Calculations on HI on Co/Si-terminated CoSi(100) with detailed balance with unit sticking on optB88-vdW//rev-vdW-DF2 (remark: the same calculation in rev-vdW-DF2 missed its lab check on binding energies) yield a log10 k_des (s⁻¹) at 200 °C of 7.2, a log10 k_des (s⁻¹) at 300 °C of 8.4 and a log10 k_des (s⁻¹) at 400 °C of 9.3.
With detailed balance with unit sticking on r2SCAN+rVV10//rev-vdW-DF2, we obtain for MoI3 on the (110) surface of molybdenum (remark: the same calculation in rev-vdW-DF2 missed its lab check on binding energies; a bond is so stretched that an adsorbate may be little more than its pieces; some starts fell apart, so it may be short-lived) a log10 k_des (s⁻¹) at 200 °C of -58.1, a log10 k_des (s⁻¹) at 300 °C of -44.8 and a log10 k_des (s⁻¹) at 400 °C of -35.4.
Calculations on [CH3][N]1[SiH]2[N]([CH3])[C]12[CH3] adsorbed on Co(0001) with detailed balance with unit sticking on r2SCAN+rVV10//rev-vdW-DF2 (remark: the same calculation in rev-vdW-DF2 missed its lab check on binding energies; some starts fell apart, so it may be short-lived) yield a log10 k_des (s⁻¹) at 200 °C of -21.2, a log10 k_des (s⁻¹) at 300 °C of -14.5 and a log10 k_des (s⁻¹) at 400 °C of -9.8.
With detailed balance with unit sticking on rev-vdW-DF2, we obtain for Co(iPr-amd)2 adsorbed on Co/Si-terminated CoSi2(110) (iPr-amd: N,N'-diisopropylacetamidinate) (remark: this method missed its lab check on binding energies) a log10 k_des (s⁻¹) at 200 °C of -6.0, a log10 k_des (s⁻¹) at 300 °C of -1.0 and a log10 k_des (s⁻¹) at 400 °C of 2.5.